First-principles data

Calculations on Al substituting for Pb (next to 3 S and 3 Se) in Pb5S2Se3 (C2/m) (1 in 15) with PBE yield a lattice constant a of 14.22 angstrom, a length of lattice vector b of 4.320 angstrom, a lattice parameter c of 10.66 angstrom, an average of the 6 shortest interatomic distances from the doping site of 2.671 angstrom and a relative variation of the volume per atom of -1.139 %.
Calculations on Nb₂GeS (Imm2) with PBEsol yield a ΔH_f of -0.79 eV atom⁻¹.
With HSE06+D3(BJ), we obtain for a neutral vacant In site in InAlPAs (P3m1) (36-atom cell) a calculated largest spacing between adjacent energy levels near the Fermi level of 0.753 eV, a calculated HOMO-LUMO gap of 0.000 eV and a largest on-site spin moment of 0.127 μB.
With PBE, we obtain for a SnSi₂(0 1 0) slab (Imm2) (6.2 Å film, hydrogen-capped) an ionization energy of 4.84 eV.
With LDA (VWN), we obtain for ordered SnS₁.₅Se₀.₅ (Pmc2₁) a calculated electronic band gap of 0.56 eV.
Calculations on Mg₃Zn₂CdTe₆ (P31m) with PBE (remark: doubtful: it includes the strain energy of another functional's geometry) yield an energy of mixing ΔE_mix (reference states: MgZnTe₂ and MgCdTe₂, both in space group P3m1) of -3.425 meV per atom.
Calculations on ordered PtGe₀.₅Si₀.₅ (Pmc2₁) with r2SCAN (remark: doubtful: it includes the strain energy of another functional's geometry) yield a ΔH_f of -0.56 eV atom⁻¹.
Calculations on a rutile IrO₂(1 0 0) slab (9.0 Å film) with PBE yield a specific surface energy of 2.05 J/m^2.
Calculations on the (010) surface of ZrW2TiC4 (C2/m) (7.8 Å film) with PET-OMAD-S (machine-learned potential) yield a specific surface energy of 3.19 J/m^2.
With PBE, we obtain for Hf-site Ni in tetragonal SrHfO₃ (1 in 8) a lattice constant a of 5.744 angstrom, a lattice parameter c of 8.271 angstrom, an average of the 6 shortest interatomic distances from the doping site of 1.969 angstrom and a relative variation of the volume per atom of -2.440 %.
With PET-MAD-S 1.6+D3(BJ) (machine-learned potential), we obtain for Mo2S3Se (P21/m) a volume per atom of 18.6 Å³/atom.
Calculations on an ordered W₀.₅Mo₀.₅(1 0 0) slab (Cmmm) (11.1 Å film) with PBEsol (remark: doubtful: it includes the strain energy of another functional's geometry) yield a specific surface energy of 3.94 J/m^2.
With PBE+D3(BJ), we obtain for a two-dimensional (2D) nanosheet of GaSe (P6̄m2) (1 layer) an average distance from each atom to its closest neighbor of 2.463 angstrom, a vertical distance between the top and bottom atoms of 4.816 angstrom and a lattice constant a of 3.771 angstrom.
Calculations on PbF₄ (I4/mmm) with SCAN yield a calculated electronic band gap of 2.58 eV.
Calculations on the (001) surface of BaTeO3 (P21/m) (20.3 Å film) with r2SCAN yield a specific surface energy of 0.21 J/m^2.
With PBE+D3(BJ), we obtain for a CuPt-type GaAs₀.₅Sb₀.₅(112̄0) slab (8.3 Å film) a conduction band minimum below the vacuum level of 3.93 eV.
With PBE, we obtain for Cu substituting for Fe in BaFeF4 (Cmc21) (1 in 4) a total spin moment per cell of 13 μB and a largest on-site spin moment of 3.488 μB.
With LDA, we obtain for N-site O (site 4 of 4) in Ta₃W₃N₄ (P4mm) (25% O) an average DOS within approximately ±0.4 eV of the Fermi level of 0.340 states/eV per atom.
With rev-vdW-DF2, we obtain for a two-dimensional (2D) nanosheet of CdCl₂ (R3̄m) (3 layers) an energy of cleavage of 0.20 J/m^2.
With LDA, we obtain for a two-dimensional (2D) nanosheet of NbNBr (P3m1) (1 layer) an average DOS within approximately ±0.2 eV of the Fermi level of 1.323 states/eV per atom.
Calculations on a PdBiSb(0 0 1) slab (P1̄) (12.6 Å film) with PBE yield an average DOS within approximately ±0.2 eV of the Fermi level of 0.510 states/eV per atom.
With PBEsol, we obtain for Sr₂TiNbO₆ (Fm3̄m) an average DOS within approximately ±0.4 eV of the Fermi level of 0.201 states/eV per atom.
Calculations on a sheet of BiNbS2Se2 (Pm) (3 layers) with PET-OMat-S+D3(BJ) (machine-learned potential) yield an energy of cleavage of 0.38 J/m^2.
Calculations on In₂VPO₈ (Amm2) with LDA (remark: doubtful: it includes the strain energy of another functional's geometry) yield an energy of mixing ΔE_mix (reference states: InVO₄ and InPO₄, both in space group Cmcm) of 12.85 meV per atom.